4H-silicon carbide, As_C, 4H phase, 1×10²⁰ cm⁻³ defects on C h sites, charge state +1, without free-carrier scattering, orientationally averaged by r²SCAN + T-matrix and Boltzmann transport (remark: this method missed its lab check on dopants that give free carriers; the defect's scattering is probably a little low) => relative decrease in lattice thermal conductivity κL at 300 K 57 %, extra thermal resistivity at T = 300 K 3.0 m K/kW
Al + Ru system (two neutral atoms in free space), lowest electronic state found, unrestricted calculation by scalar-relativistic PBE0 (remark: unlike r2SCAN's) => number of spin-up minus spin-down electrons with the atoms 2 Å apart 3